When V2WNb2 in R-3m is calculated with HSE06 hybrid DFT, the N(E) within ~0.2 eV of EF is 1.046 states/eV per atom.

We ran LDA (VWN) on WMoSn in I4/mmm (at p = 3 GPa) and found that its N(E) within ~0.2 eV of EF is 0.349 states/eV per atom.

When CuVO3 in Cmcm is calculated with DFT-LDA, the N(E) within ~0.2 eV of EF is 0.285 states/eV per atom.

We ran HSE06 hybrid DFT on MgLaGe2 in P4/mmm (keeping the MgLaSn2 lattice) and found that its N(E) within ~0.2 eV of EF is 0.556 states/eV per atom and its average vF is 6.367 10⁵ m/s.